Compound  System  Method  Remark  Result
NH2/NH-terminated amorphous Si3N4 (4.3 NH2/nm², 4.3 NH/nm²)  reaction N-[C3H7Cl2Si]* + MoCl5 → N-MoCl4* + [C3H7Cl2Si]Cl at a full inhibitor layer of trichloro(propyl)silane (bound by Si(nPr)Cl3 + H* → SiC3H7Cl2* + HCl; 2.6 per nm²), 10 Pa gas pressure, 1.16 nm² cell  transition-state theory on HSE06-D3(BJ)//r2SCAN+rVV10  not checked against measurements; from a constrained structure, not a true saddle; its edge-sharing tetrahedra may be unusually reactive; its electronic state is in doubt; one patch of a glass that a learned potential made; the final products' energy is unknown; the slab has a lower form; with estimated vibrations  common logarithm of the net per-site reaction rate in s⁻¹ at 250 °C, competition from other reactions ignored -29.6; common logarithm of the net per-site reaction rate in s⁻¹ at 400 °C, competition from other reactions ignored -23.5; common logarithm of the net per-site reaction rate in s⁻¹ at 550 °C, competition from other reactions ignored -19.5
methylated amorphous SiO2 (a model of SiOCH), with 2.8 Si-CH3 and 1.4 OH per nm²  reaction O-H* + HfCpCl3 → O-HfCl3* + CpH (HfCpCl3 = trichloro(cyclopentadienyl)hafnium), 1.45 nm² cell, gas at 10 Pa  transition-state theory on HSE06-D3(BJ)//r2SCAN+rVV10  r2SCAN+rVV10 missed its lab check on sticking probabilities; one patch of a glass that a learned potential made; the slab may have a lower form; with estimated vibrations  common logarithm of the net per-site reaction rate in s⁻¹ at 150 °C, competition from other reactions ignored -5.9; common logarithm of the net per-site reaction rate in s⁻¹ at 250 °C, competition from other reactions ignored -5.2; common logarithm of the net per-site reaction rate in s⁻¹ at 350 °C, competition from other reactions ignored -4.6; common logarithm of the net per-site reaction rate in s⁻¹ at 450 °C, competition from other reactions ignored -4.2
clean TiN(100)  reaction MoOCl4 → MoOCl3* + Cl* at a full inhibitor layer of bis(dimethylamino)dimethylsilane (bound by SiMe2(NMe2)2 → SiC4H12N* + C2H6N*; 1.1 per nm²), 10 Pa gas pressure, 1.78 nm² cell  transition-state theory on rev-vdW-DF2//r2SCAN+rVV10  not checked against measurements; the product can fall back, so it assumes a further step that takes 1 s; with estimated vibrations  common logarithm of the net per-site reaction rate in s⁻¹ at 250 °C, competition from other reactions ignored -8.2; common logarithm of the net per-site reaction rate in s⁻¹ at 400 °C, competition from other reactions ignored -6.2; common logarithm of the net per-site reaction rate in s⁻¹ at 550 °C, competition from other reactions ignored -5.0
bare W(110)  reaction Hf(NMe2)4 → Hf(NMe2)3* + NMe2* (Hf(NMe2)4 = tetrakis(dimethylamido)hafnium) at a full inhibitor layer of iodoethane (bound by EtI → C2H4* + I* + ½ H2; 2.7 per nm²), less one molecule per cell,, 1.48 nm² cell, gas at 10 Pa  transition-state theory on rev-vdW-DF2//r2SCAN+rVV10  not checked against measurements; from a constrained structure, not a true saddle; the inhibitors move aside, over an unknown barrier; the product can fall back, so it assumes a further step that takes 1 s; the reference layer relaxed to a lower form; with estimated vibrations  common logarithm of the net per-site reaction rate in s⁻¹ at 150 °C, competition from other reactions ignored -15.5; common logarithm of the net per-site reaction rate in s⁻¹ at 250 °C, competition from other reactions ignored -16.3; common logarithm of the net per-site reaction rate in s⁻¹ at 350 °C, competition from other reactions ignored -16.8
bare Ru(0001)  reaction [C6H15O3Si]* + Ru(PhEt)(Et-chd) → [C6H15O3Si]Ru(PhEt)* + Et-chd (Ru(PhEt)(Et-chd) = (1-ethyl-1,4-cyclohexadiene)(ethylbenzene)ruthenium) at a full inhibitor layer of trimethoxy(propyl)silane (bound by Si(nPr)(OMe)3 → SiC6H15O3* + ½ H2; 1.9 per nm²), less one molecule per cell,, 1.57 nm² cell, gas at 10 Pa  transition-state theory on r2SCAN+rVV10  not checked against measurements; from a constrained structure, not a true saddle; the constraint may raise the top; with estimated vibrations  common logarithm of the net per-site reaction rate in s⁻¹ at 150 °C, competition from other reactions ignored -34.0; common logarithm of the net per-site reaction rate in s⁻¹ at 250 °C, competition from other reactions ignored -25.0; common logarithm of the net per-site reaction rate in s⁻¹ at 350 °C, competition from other reactions ignored -19.1
a-HfO2 (6.7 OH/nm²)  reaction O-H* + Hf(NMe2)4 → O-Hf(NMe2)3* + HNMe2 (Hf(NMe2)4 = tetrakis(dimethylamido)hafnium) at a full inhibitor layer of methanethiol (bound by MeSH + OH* → CH3S* + H2O; 3.3 per nm²), less one molecule per cell,, 10 Pa gas pressure, 1.19 nm² cell  transition-state theory on ωB97M-V//r2SCAN+rVV10  not checked against measurements; one patch of a glass that a learned potential made; with estimated vibrations  common logarithm of the net per-site reaction rate in s⁻¹ at 150 °C, competition from other reactions ignored 4.1; common logarithm of the net per-site reaction rate in s⁻¹ at 250 °C, competition from other reactions ignored 4.1; common logarithm of the net per-site reaction rate in s⁻¹ at 350 °C, competition from other reactions ignored 4.0
MoCl5 → MoCl4* + Cl* product state on amorphous Ta2O5 with 4.7 OH/nm² (relaxed, with one surface O detached and bound to Mo)  reaction MoOCl4* + H2 → MoHOCl3* + HCl, 10 Pa gas pressure, 1.27 nm² cell  transition-state theory on optB88-vdW//r2SCAN+rVV10  not checked against measurements; one patch of a glass that a learned potential made; the precursor's own reaction is doubtful; the reference surface relaxed to a lower form; the slab has a lower form  common logarithm of the net per-site reaction rate in s⁻¹ at 150 °C, competition from other reactions ignored -11.3; common logarithm of the net per-site reaction rate in s⁻¹ at 250 °C, competition from other reactions ignored -8.6; common logarithm of the net per-site reaction rate in s⁻¹ at 350 °C, competition from other reactions ignored -6.9; common logarithm of the net per-site reaction rate in s⁻¹ at 450 °C, competition from other reactions ignored -5.6
hydroxylated monoclinic ZrO2(-111), with 4.5 bridging OH per nm²  reaction Ru(dmbd)(CO)3 → RuC9H10O3* (in which its C bonds to the surface's O; Ru(dmbd)(CO)3 = tricarbonyl(2,3-dimethylbutadiene)ruthenium), 1.33 nm² cell, gas at 10 Pa  transition-state theory on HSE06-D3(BJ)//r2SCAN+rVV10  r2SCAN+rVV10 missed its lab check on sticking probabilities; the product can fall back, so it assumes a further step that takes 1 s; with estimated vibrations  common logarithm of the net per-site reaction rate in s⁻¹ at 150 °C, competition from other reactions ignored -4.0; common logarithm of the net per-site reaction rate in s⁻¹ at 250 °C, competition from other reactions ignored -6.2; common logarithm of the net per-site reaction rate in s⁻¹ at 350 °C, competition from other reactions ignored -7.9; common logarithm of the net per-site reaction rate in s⁻¹ at 450 °C, competition from other reactions ignored -9.0
pristine Mo(110)  reaction Mo(CO)6 → Mo(CO)5* + CO* at a full inhibitor layer of bis(dimethylamino)dimethylsilane (bound by SiMe2(NMe2)2 → SiC6H17N2* + ½ H2; 2.0 per nm²), 10 Pa gas pressure, 1.54 nm² cell  transition-state theory on r2SCAN+rVV10  not checked against measurements; from a constrained structure, not a true saddle; the inhibitors move aside, over an unknown barrier; the top may be a constrained point on the way into the layer; with estimated vibrations  common logarithm of the net per-site reaction rate in s⁻¹ at 150 °C, competition from other reactions ignored -5.2; common logarithm of the net per-site reaction rate in s⁻¹ at 250 °C, competition from other reactions ignored -4.6; common logarithm of the net per-site reaction rate in s⁻¹ at 350 °C, competition from other reactions ignored -4.1
pristine Cu(111)  reaction [I]* + HfCl4 → Cl* + [I]HfCl3 at a full inhibitor layer of iodoethane (bound by EtI → C2H5* + I*; 2.7 per nm²), 10 Pa gas pressure, 1.48 nm² cell  transition-state theory on optB88-vdW//r2SCAN+rVV10  not checked against measurements; from a constrained structure, not a true saddle; the products lie above the transition state; the top may be a constrained point on the way into the layer; with estimated vibrations  common logarithm of the net per-site reaction rate in s⁻¹ at 150 °C, competition from other reactions ignored -6.6; common logarithm of the net per-site reaction rate in s⁻¹ at 250 °C, competition from other reactions ignored -4.5; common logarithm of the net per-site reaction rate in s⁻¹ at 350 °C, competition from other reactions ignored -3.0
amorphous Al2O3 with 7.2 OH per nm²  reaction SiMe3(OMe) → SiMe3* + OMe* (SiMe3(OMe) = methoxytrimethylsilane), 1.11 nm² cell, gas at 10 Pa  transition-state theory on r2SCAN+rVV10  this method missed its lab check on sticking probabilities; one patch of a glass that a learned potential made; the product can fall back, so it assumes a further step that takes 1 s; the product is barely a minimum; the slab has a lower form; with estimated vibrations  common logarithm of the net per-site reaction rate in s⁻¹ at 150 °C, competition from other reactions ignored -14.7; common logarithm of the net per-site reaction rate in s⁻¹ at 250 °C, competition from other reactions ignored -14.8; common logarithm of the net per-site reaction rate in s⁻¹ at 350 °C, competition from other reactions ignored -14.9; common logarithm of the net per-site reaction rate in s⁻¹ at 450 °C, competition from other reactions ignored -14.9
bare Pt(111)  reaction Hf(NMe2)4 → C8H23HfN4* + H* (by C-H scission; Hf(NMe2)4 = tetrakis(dimethylamido)hafnium) at a full inhibitor layer of butanethiol (bound by BuSH → C4H9S* + ½ H2; 5.4 per nm²), 1.67 nm² cell, gas at 10 Pa  transition-state theory on optB88-vdW//r2SCAN+rVV10  not checked against measurements; a higher saddle may lie on the way; a product has no bond to the surface, and might desorb; a surface atom is drawn up, over an unknown barrier; an unconfirmed saddle; assumes that the H is carried off; with estimated vibrations  common logarithm of the net per-site reaction rate in s⁻¹ at 150 °C, competition from other reactions ignored -24.9; common logarithm of the net per-site reaction rate in s⁻¹ at 250 °C, competition from other reactions ignored -21.3; common logarithm of the net per-site reaction rate in s⁻¹ at 350 °C, competition from other reactions ignored -18.8